Simulation summary

Formula; Case; Theory; Remark; Result
silylated a-SiO₂ (OSiMe3: 2.1 nm⁻², OH: 2.1 nm⁻²); etch step (*O)3Si(OSi(CH3)3) + HF(g) + HF(g) → (*O)3SiF + HF(g) + Si(CH3)3(OH)(g) (HF replacing OSi(CH3)3, with a second HF as the proton's relay), four-coordinate Si site, Si-O = 1.59/1.61/1.65/1.65 Å in the initial state, 1.59 Å bond dissociates, 1.45 nm² periodic cell; r²SCAN+rVV10; "one patch of a glass that a learned potential made; one site of one small amorphous model"; "highest occupied level of the slab (before the step, relative to vacuum) -7.00 eV; lowest unoccupied level of the slab (before the step, relative to vacuum) -1.40 eV; change in the cell's outward dipole (at the transition state, from the surface before the step) 0.27 e Å"
β-Si₃N₄(0001) with NH₂ and NH coverages of 6.0 and 6.0 nm⁻²; "etch step (*N)2(*NH)Zr(NH2) + HF(g) + H2O(g) → (*N)2(*NH)ZrF + H2O(g) + NH3(g) (HF replacing NH2, with H2O as the proton's relay; Zr in place of the reacting Si atom; the site also has a dative bond to *NH), computational cell spanning 1.50 nm² in the surface plane"; r²SCAN+rVV10; -; "highest occupied level of the slab (before the step, relative to vacuum) -4.28 eV; lowest unoccupied level of the slab (before the step, relative to vacuum) -0.63 eV; highest occupied level of the slab (after the step, with any gaseous product gone, relative to vacuum) -4.55 eV; lowest unoccupied level of the slab (after the step, with any gaseous product gone, relative to vacuum) -0.72 eV"
Ge(100)-(2×1):H with one H per dimer atom; "etch step (*Ge)Ge(OH)3 + H2O(g) → *GeH + Ge(OH)4(g) (H2O breaking the last Ge-Ge back bond; once the site has reacted with 2 H2O), computational cell spanning 1.28 nm² in the surface plane"; r²SCAN+rVV10; its k-points omit Γ, so the gap may be too wide; "highest occupied level of the slab (before the step, relative to vacuum) -4.89 eV; lowest unoccupied level of the slab (before the step, relative to vacuum) -3.40 eV"